{"compound": "LiScGeO₄", "space_group": "Pnma", "method": "r2SCAN", "Li RMS displacement per axis at 0 K [Å]": 0.103, "Sc RMS displacement per axis at 0 K [Å]": 0.041, "Ge RMS displacement per axis at 0 K [Å]": 0.036, "O RMS displacement per axis at 0 K [Å]": 0.057}
{"compound": "full-Heusler Ru₂VGa", "method": "r2SCAN", "Ru RMS displacement per axis at 0 K [Å]": 0.031, "V RMS displacement per axis at 0 K [Å]": 0.040, "Ga RMS displacement per axis at 0 K [Å]": 0.036}